First-principles data

At the transition-state theory on optB88-vdW//r²SCAN+rVV10 level, tricarbonyl(cycloheptatriene)molybdenum adsorbed on a full inhibitor layer of butylphosphonic acid (bound by BuPO3H2 + OH* → PC4H10O3* + H2O; 5.4 per nm²), less one molecule per cell, on amorphous Al2O3 film surface with an areal OH density of 7.2/nm² (lateral cell area 1.11 nm², under 10 Pa of gas) (remark: not checked against measurements; one patch of a glass that a learned potential made; the reference layer relaxed to a lower form; the slab has a lower form; with estimated vibrations) shows a lg θ_eq for molecular adsorption at 250 °C, with no reactions considered of -5.2.

At the transition-state theory on r²SCAN+rVV10 level, MoOCl4 adsorbed on α-cristobalite SiO2(101) with a surface Si-H density of 4.9 nm⁻² (lateral cell area 1.63 nm², under 10 Pa of gas) (remark: not checked against measurements) shows a lg θ_eq for molecular adsorption at 250 °C, with no reactions considered of -8.8.

According to transition-state theory on r²SCAN+rVV10, diethylzinc adsorbed on Mo (110), bare (lateral cell area 1.12 nm², under 10 Pa of gas) has a lg θ_eq for molecular adsorption at 250 °C, with no reactions considered of 0.0.

According to transition-state theory on rev-vdW-DF2//r²SCAN+rVV10, MoO2Cl2 adsorbed on a full inhibitor layer of CF3COOH (bound by CF3COOH → C2O2F3* + ½ H2; 5.6 per nm²), less one molecule per cell, on pristine (100) surface of TiN (lateral cell area 1.78 nm², under 10 Pa of gas) (remark: not checked against measurements; with estimated vibrations) has a lg θ_eq for molecular adsorption at 400 °C, with no reactions considered of -5.8.

At the transition-state theory on optB88-vdW//r²SCAN+rVV10 level, tetrakis(dimethylamido)hafnium adsorbed on a full inhibitor layer of 2,2,6,6-tetramethyl-3,5-heptanedione (enol) (bound by Hthd → C11H19O2* + ½ H2; 1.9 per nm²) on Ru (0001), bare (lateral cell area 1.57 nm², under 10 Pa of gas) (remark: not checked against measurements; with estimated vibrations) shows a lg θ_eq for molecular adsorption at 250 °C, with no reactions considered of -7.7.

At the transition-state theory on r²SCAN+rVV10 level, tetrakis(dimethylamido)hafnium adsorbed on a full inhibitor layer of 1,2,4-triazole (bound by triazole + NH2* → C2H2N3* + NH3; 3.4 per nm²), less one molecule per cell, on non-crystalline Si3N4 with 4.3 surface NH2 and 4.3 surface NH per square nanometer (lateral cell area 1.16 nm², under 10 Pa of gas) (remark: not checked against measurements; one patch of a glass that a learned potential made; the slab has a lower form; with estimated vibrations) shows a lg θ_eq for molecular adsorption at 250 °C, with no reactions considered of -5.9.

At the transition-state theory on r²SCAN+rVV10 level, (tert-butyl)phosphine adsorbed on hydrogen-terminated silicon (110) surface with one H atom on each topmost Si (lateral cell area 1.25 nm², under 10 Pa of gas) (remark: not checked against measurements) shows a lg θ_eq for molecular adsorption at 250 °C, with no reactions considered of -9.7.

At the transition-state theory on optB88-vdW//r²SCAN+rVV10 level, H2 adsorbed on a full inhibitor layer of butanethiol (bound by BuSH + OH* → C4H9S* + H2O; 2.7 per nm²) on amorphous TiO2 film surface with an areal OH density of 4.1/nm² (lateral cell area 1.46 nm², under 10 Pa of gas) (remark: r2SCAN+rVV10 missed its lab check on layers' densities and losses; one patch of a glass that a learned potential made) shows a lg θ_eq for molecular adsorption at 250 °C, with no reactions considered of -7.0.

At the transition-state theory on r²SCAN+rVV10 level, MoCl5 adsorbed on a full inhibitor layer of pyridine (bound by pyridine → C5H4N* + ½ H2; 4.7 per nm²), less one molecule per cell, on W (110), bare (lateral cell area 1.48 nm², under 10 Pa of gas) (remark: not checked against measurements; the inhibitors move aside, over an unknown barrier; with estimated vibrations) shows a lg θ_eq for molecular adsorption at 400 °C, with no reactions considered of 0.0.

At the transition-state theory on optB88-vdW//r²SCAN+rVV10 level, bis(ethylcyclopentadienyl)ruthenium adsorbed on a full inhibitor layer of acetylacetone (enol) (bound by Hacac + OH* → C5H7O2* + H2O; 3.3 per nm²), less one molecule per cell, on amorphous HfO2 film surface with an areal OH density of 6.7/nm² (lateral cell area 1.19 nm², under 10 Pa of gas) (remark: not checked against measurements; crowded by its periodic images; one patch of a glass that a learned potential made; with estimated vibrations) shows a lg θ_eq for molecular adsorption at 250 °C, with no reactions considered of -5.2.

At the transition-state theory on rev-vdW-DF2//r²SCAN+rVV10 level, tetrakis(dimethylamido)hafnium adsorbed on a full inhibitor layer of 1-hexyne (bound by BuCCH → C6H9* + ½ H2; 6.1 per nm²), less one molecule per cell, on Cu (111), bare (lateral cell area 1.48 nm², under 10 Pa of gas) (remark: not checked against measurements; the reference layer relaxed to a lower form; with estimated vibrations) shows a lg θ_eq for molecular adsorption at 250 °C, with no reactions considered of -9.3.

At the transition-state theory on optB88-vdW//r²SCAN+rVV10 level, bis(ethylcyclopentadienyl)ruthenium adsorbed on a full inhibitor layer of acetylacetone (enol) (bound by Hacac + OH* → C5H7O2* + H2O; 3.1 per nm²) on amorphous Ta2O5 film surface with an areal OH density of 4.7/nm² (lateral cell area 1.27 nm², under 10 Pa of gas) (remark: not checked against measurements; crowded by its periodic images; one patch of a glass that a learned potential made; the slab has a lower form; with estimated vibrations) shows a lg θ_eq for molecular adsorption at 250 °C, with no reactions considered of -3.8.

According to transition-state theory on r²SCAN+rVV10, HfCl4 adsorbed on a full inhibitor layer of aniline (bound by aniline → C6H6N* + H*; 4.5 per nm²) on bare C54-phase TiSi2(001) (lateral cell area 1.57 nm², under 10 Pa of gas) (remark: not checked against measurements; the slab has a lower form; with estimated vibrations) has a lg θ_eq for molecular adsorption at 250 °C, with no reactions considered of -10.4.

At the transition-state theory on r²SCAN+rVV10 level, MoO2Cl2 adsorbed on bare CoSi2(111), ending in a Si-Co-Si trilayer (1.10 nm² cell, gas at 10 Pa) (remark: not checked against measurements; the adsorbed molecule has a nearly broken bond) shows a lg θ_eq for molecular adsorption at 250 °C, with no reactions considered of 0.0.

According to transition-state theory on optB88-vdW//r²SCAN+rVV10, tricarbonyl(trimethylenemethane)ruthenium adsorbed on a full inhibitor layer of acetic acid (bound by AcOH → C2H3O2* + ½ H2; 6.8 per nm²) on Co (0001), bare (lateral cell area 1.47 nm², under 10 Pa of gas) (remark: not checked against measurements; with estimated vibrations) has a lg θ_eq for molecular adsorption at 250 °C, with no reactions considered of -8.9.

At the transition-state theory on rev-vdW-DF2//r²SCAN+rVV10 level, HfCl4 adsorbed on a full inhibitor layer of butylphosphonic acid (bound by BuPO3H2 + OH* → PC4H10O3* + H2O; 5.6 per nm²), less one molecule per cell, on Cu2O(100) with a bridging OH density of 5.6 nm⁻², as a model of the native oxide on Cu (lateral cell area 1.43 nm², under 10 Pa of gas) (remark: not checked against measurements; the adsorbed precursor has a lower state, perhaps behind a barrier; the reference layer relaxed to a lower form; with estimated vibrations) shows a lg θ_eq for molecular adsorption at 250 °C, with no reactions considered of -9.3.